Calculated properties

α-cristobalite SiO2(101) with 4.9 single silanols per nm², band of the Si-O stretch of OH bonded to Si (the lower in wavenumber of 2 such; 2 modes per cell) at the reacting site after the step O-SiMe3* + Sn(NMe2)4 → O-Sn(NMe2)3* + SiMe3(NMe2) (earlier: SiMe3(NMe2) binds at O-H and loses NMe2 as HNMe2), 1.6 nm² cell by rev-vdW-DF2 (remark: not checked against measurements; the product may have lower forms) => absolute IR intensity A per cell (E-field perpendicular to the surface) 27 km/mol
(0001)-oriented β-Si3N4 with 6.0 NH2 and 6.0 NH surface species per nm², band of the antisymmetric Si-N stretch of N bonded to Hf and three Si (mixed with the skeletal bend at Si bonded to four N; the higher in wavenumber of 2 such; 4 modes per cell) at the reacting site after the step N-Hf(NH2)(NMe2)2* + NH3 → N-Hf(NH2)2(NMe2)* + HNMe2 (earlier: Hf(NMe2)4 binds at N-H and loses NMe2 as HNMe2, then NH3 replaces the grafted group's NMe2 with NH2, releasing HNMe2), in-plane cell area of 1.5 nm² by GGA-PBEsol (remark: not checked against measurements; another conformer than in r2SCAN+rVV10; the product may have lower forms) => absolute IR intensity A per cell (E-field perpendicular to the surface) 130 km/mol